With PBEsol on HSE06 geometries, we obtain for B on Ga's site next to Ga on As's site in zinc-blende GaAs (F-43m) (charge -1, spin 1/2, about Cs symmetry, nucleus: As with 4 Ga at 2.46 Å, 8.01 Å from the atom with the most spin, mean of 2 alike) (remark: rough, as it's sensitive to the k-mesh) a ⁷⁵As NQCC of -9.48 MHz.